Formula, Case, Theory, Remark, Result
a-In–Ga–Zn–O with cation ratio In:Ga:Zn = 2:1:3, "O atom (neighbours Zn at 1.91 Å (which has 4 O), Zn at 1.92 Å (4 O), Zn at 1.98 Å (4 O), Zn at 2.07 Å (4 O)), defect-free, quenched sample 4, 1 eV broadening, energy scale calibrated to ZnO's measured peak", r2SCAN with a full core hole, not checked against measurements; a learned potential made the glass, absolute height of the 1st of 3 peaks in the oxygen K-edge absorption spectrum 1.09 Mb; absolute height of the 2nd of 3 peaks in the oxygen K-edge absorption spectrum 0.87 Mb; peak absorption cross section σ_peak at the oxygen K edge (3rd peak out of 3) 0.56 Mb
low-density a-InGaZnO4 model with ρ = 5.24 g·cm⁻³, "O atom (neighbours Ga at 1.83 Å (which has 4 O), Zn at 1.99 Å (4 O), In at 2.04 Å (5 O)), defect-free, quenched sample 7, rearranged to a lower form, 1 eV broadening, energy scale calibrated to ZnO's measured peak", r2SCAN with a full core hole, not checked against measurements; a learned potential made the glass, absolute height of the 1st of 3 peaks in the oxygen K-edge absorption spectrum 0.94 Mb; absolute height of the 2nd of 3 peaks in the oxygen K-edge absorption spectrum 0.78 Mb; peak absorption cross section σ_peak at the oxygen K edge (3rd peak out of 3) 0.66 Mb
amorphous gallium zinc oxide with an atomic Ga:Zn ratio of 1:1, "O atom (neighbours Ga at 1.85 Å (which has 4 O), Ga at 1.86 Å (5 O), Zn at 2.00 Å (4 O); 1.65 Å from the defect) at an O vacancy (charge +2; the missing O was bonded to 2 Ga and 1 Zn; nearest metals Zn at 1.8 Å, Ga at 2.0 Å, Ga at 2.4 Å, Ga at 3.0 Å and Zn at 3.2 Å), 1 eV broadening, energy scale calibrated to ZnO's measured peak", LAK with a full core hole on r2SCAN geometries, not checked against measurements; a learned potential made the glass, absolute height of the 1st of 2 peaks in the oxygen K-edge absorption spectrum 1.30 Mb; absolute height of the 2nd of 2 peaks in the oxygen K-edge absorption spectrum 0.51 Mb
amorphous Ga-Zn oxide (Ga:Zn = 2:1), "O atom (neighbours Ga at 1.88 Å (which has 4 O), Zn at 2.01 Å (4 O), Zn at 2.03 Å (4 O), Zn at 2.03 Å (4 O)), defect-free, quenched sample 4, 1 eV broadening, energy scale calibrated to ZnO's measured peak", LAK with a full core hole on r2SCAN geometries, not checked against measurements; a learned potential made the glass, absolute height of the 1st of 3 peaks in the oxygen K-edge absorption spectrum 1.65 Mb; absolute height of the 2nd of 3 peaks in the oxygen K-edge absorption spectrum 0.71 Mb; peak absorption cross section σ_peak at the oxygen K edge (3rd peak out of 3) 0.36 Mb